{"compound": "fully Cl-covered Si(111) (one terminal Cl per top Si)", "system": "Si atom (in SiH3; bonded to 3 H, and to Si of the surface) of reacted Si2H6 (split into SiH3 (on Si) and ClH3Si (with Cl from the slab, with no bond to the surface)), surface coverage 0.87 nm⁻²", "method": "HSE06 ΔSCF on r2SCAN+rVV10 geometries", "remark": "its lab check passed, but had no case like this; other products may be lower", "Si 2p3/2 core-level binding energy (CLBE, from the surface's pre-adsorption vacuum level, aligned to one measured peak) [eV]": 105.25, "Si 2p3/2 chemical shift referenced to the substrate's own Si 2p3/2 line [eV]": 0.02}
{"compound": "clean Si-Co-Si trilayer-terminated CoSi2(111)", "system": "surface Si atom (bonded to 4 Co and Si, and to Ti of the adsorbate; 1.5 Å below the adsorbate-free surface's top heavy atom) beside reacted TiBr4 (split into Br3Ti (on Co and Si) and Br (on Co and Si)), surface coverage 0.91 nm⁻²", "method": "RPBE ΔSCF on r2SCAN+rVV10 geometries", "remark": "its lab check passed, but had no case like this; other products may be lower", "EB(Si 2p3/2) (EF = 0, calibrated to one experimental line) [eV]": 99.62, "Si 2p3/2 chemical shift referenced to the substrate's own Si 2p3/2 line [eV]": 0.12}
{"compound": "pristine β-Si3N4(0001)", "system": "surface Si atom (bonded to 3 N, and to O of the adsorbate; 0.2 Å below the adsorbate-free surface's top heavy atom) beside intact adsorbed HCOOH, surface coverage 0.67 nm⁻²", "method": "r2SCAN ΔSCF on r2SCAN+rVV10 geometries", "remark": "its lab check passed, but had no case like this; the surface is metastable, as it has a lower form; at best metastable, as a reacted form is lower", "Si 2p3/2 core-level binding energy (CLBE, from the surface's pre-adsorption vacuum level, aligned to one measured peak) [eV]": 106.60, "Si 2p3/2 chemical shift referenced to the substrate's own Si 2p3/2 line [eV]": -0.21, "Si 2p3/2 BE shift from the substrate line (initial-state part only) [eV]": -0.41, "ΔBE_final(Si 2p3/2) vs. substrate peak [eV]": 0.20}